First-principles data

Calculations on BiSb₃Te₆ [Cm] (under biaxial strain of +2% in the (100) plane) with DFT-LDA (remark: doubtful) yield a density of states within about 0.2 eV of the Fermi energy of 0.054 states/eV per atom.